First-principles data

tetragonal CuLaCa2Sr in P4/mmm
functional: r2SCAN
ε″ (interband, 3 eV): 4.4
ε″ (interband, 5 eV): 3.1

tetragonal AgCuSrSb2 in I-4m2
functional: r²SCAN+rVV10
Sr-4d N(E_F) per eV per Sr atom: 0.34
Cu-3d N(E_F) per eV per Cu atom: 0.095
Ag-4d N(E_F) per eV per Ag atom: 0.064
Sb-5s N(E_F) per eV per Sb atom: 0.069
Sb-5p N(E_F) per eV per Sb atom: 0.52

monoclinic RuK4O5 in C2
functional: r2SCAN
average Bader charge of K: 0.84 e
average Bader charge of Ru: 2.13 e
average Bader charge of O: -1.09 e

monoclinic SnRbS4 in P21/c
functional: r²SCAN+rVV10
m*_DOS (electrons): 2.7 mₑ
conduction-band effective DOS at 300 K: 1.1e+20 cm^-3
gap to the next-higher conduction band: 0.00 eV
effective mass of holes: 1.5 mₑ
hole density-of-states effective mass: 1.7 mₑ
effective valence band density of states (300 K): 5.4e+19 cm^-3

hexagonal In2Sr in P63/mmc
functional: r2SCAN
width of the hyperbolic frequency range: 0.00 eV
average interband ε₂ between 800 and 2500 nm: 16

C3H11N11O3 in P-1
functional: r²SCAN+rVV10
average Bader volume of C: 6.4 Å3
average Bader volume of H: 3.9 Å3
average Bader volume of O: 14.7 Å3
average Bader volume of N: 12.4 Å3

rhombohedral Ga3Ni8Mn4Ge in R-3m
functional: r2SCAN
average Bader volume of Mn: 10.5 Å3
average Bader volume of Ni: 12.4 Å3
average Bader volume of Ga: 12.3 Å3
average Bader volume of Ge: 14.1 Å3

tetragonal Li2S2 in P42/mnm
functional: r2SCAN
EFG V_zz (Li): -0.019 ×10²¹ V/m²
Li quadrupolar asymmetry parameter η_Q: 0.00
unsigned quadrupole coupling constant (QCC) of Li: 0.019 MHz
max. NQR freq. (Li): 0.009 MHz
EFG V_zz (S): 28.3 ×10²¹ V/m²
S quadrupolar asymmetry parameter η_Q: 0.02

hexagonal SnGaSr in P63/mmc
functional: r2SCAN
average Bader volume of Sr: 20.7 Å3
average Bader volume of Ga: 25.1 Å3
average Bader volume of Sn: 39.4 Å3

tetragonal Mo4VSi3 in I4/mcm
functional: r2SCAN
perceptual lightness L*: 78
color coordinate a*: 2
CIE 1976 b* coordinate: 0.00
chroma C*: 2

tetragonal RuMgSc2C in P4/mmm
functional: r2SCAN
ε″ (interband, 0.5 eV): 12
ε″ (interband, 0.75 eV): 17
ε″ (interband, 1 eV): 25
ε″ (interband, 1.25 eV): 24
ε″ (interband, 1.5 eV): 28
ε″ (interband, 2 eV): 19

orthorhombic Ga2Ta4C in Pbam
functional: r2SCAN
average interband ε₂ between 800 and 2500 nm: 26

rhombohedral Ca5Sr3 in R-3m
functional: r2SCAN
volume magnetization μ_0M: 0.025 T
electron spin polarisation at ε_F: -15 %

monoclinic AlInAuCa in C2/m
functional: r2SCAN
number of 3p electrons per aluminum atom in filled states: 2.6
centre of gravity of the occupied Al 3p states with respect to the Fermi energy: -2.97 eV

trigonal VTiP2 in P-3m1
functional: r2SCAN
absorption cross section per unit volume of a small sphere in water from 400 to 700 nm: 15 μm²/μm³
absorption cross section per unit volume of a small sphere in water from 700 to 1350 nm: 6.0 μm²/μm³

rhombohedral CaLi4P2 in R-3m
functional: r²SCAN shifted to the HSE06 gap
static index of refraction (electronic only): 2.60
high-frequency dielectric constant: 6.76
optical constant n at 589 nm: 2.90
long-wavelength refractive-index anisotropy: 0.131
refractive-index anisotropy at 589 nm: 0.227
photon energy at which the direct absorption coefficient reaches 1 μm⁻¹: 2.97 eV